When the silver gold aluminum oxide AgAu3Al4O8 [Imm2, orthorhombic] is calculated with DFT-LDA (remark: doubtful), the orientationally averaged effective hole mass (harmonic average) is 0.493 m_0.
We ran GAM on Hf2ZrSiS8 [P-42m] (remark: doubtful) and found that its orientationally averaged effective hole mass (harmonic average) is 1.366 m_0.
When BaGdO6I [P312] is calculated with HSE06 hybrid DFT (remark: doubtful), the orientationally averaged effective hole mass (harmonic average) is 1.480 m_0.
When C9H7P3 [P-1, triclinic] ((001) biaxial strain, ε∥ = +2%, ε⊥ = 0) is calculated with r2SCAN+D3(BJ), the orientationally averaged effective hole mass (harmonic average) is 2.318 m_0, the E_strained − E_unstrained is 0.552 meV atom⁻¹ and the half-trace of the in-plane stress tensor (compression negative) is 0.343 GPa.
When Cd2ZnSe2Te [P3m1, trigonal] is calculated with WC, the orientationally averaged effective hole mass (harmonic average) is 0.165 m_0.
We ran DFT (PBEsol) on Ag2CdZn3Ga2S8 [P1, triclinic] (at 8 gigapascals) and found that its orientationally averaged effective hole mass (harmonic average) is 0.458 m_0.
When RuN3O3Cl [P63mc, hexagonal] is calculated with LAK, the orientationally averaged effective hole mass (harmonic average) is 2.166 m_0.
When LaCdPS [R-3m, rhombohedral] is calculated with BEEF-vdW, the orientationally averaged effective hole mass (harmonic average) is 0.870 m_0, the Hill shear modulus is 25.50 GPa, the E_VRH is 66.34 GPa, the stiffness matrix element C11 is 91.99 GPa and the stiffness matrix element C12 is 47.63 GPa.
We ran r2SCAN meta-GGA on Cd5OTe4 [I-4m2, tetragonal] (at 1 gigapascals) and found that its orientationally averaged effective hole mass (harmonic average) is 0.715 m_0.
We ran rev-vdW-DF2 on ReSeTe [P-1, triclinic] and found that its orientationally averaged effective hole mass (harmonic average) is 0.561 m_0.
When LaTaO4 [I41/a] (at 10 GPa) is calculated with DFT (PBEsol), the orientationally averaged effective hole mass (harmonic average) is 2.059 m_0.
We ran BLYP+D3(BJ) on C6H2Br2N2O [P212121] (at 1 GPa) (remark: doubtful) and found that its orientationally averaged effective hole mass (harmonic average) is 6.438 m_0.
When C2N2S2Se [Pnma, orthorhombic] is calculated with r2SCAN+D3(BJ), the orientationally averaged effective hole mass (harmonic average) is 2.268 m_0.
We ran r2SCAN meta-GGA on the indium gallium nitride InGa3N4 [R3m, rhombohedral] (+4.5% shear, axes [0001] and [1-100]) and found that its orientationally averaged effective hole mass (harmonic average) is 0.418 m_0, its E_strained − E_unstrained is 5.986 meV atom⁻¹ and its shear stress is 3.466 GPa.
We ran r2SCAN meta-GGA on RbAsH4 [C2, monoclinic] and found that its orientationally averaged effective hole mass (harmonic average) is 0.915 m_0.
When CdSc2O4 [Fd-3m] (at 4 GPa) is calculated with r2SCAN meta-GGA (remark: doubtful), the orientationally averaged effective hole mass (harmonic average) is 0.938 m_0.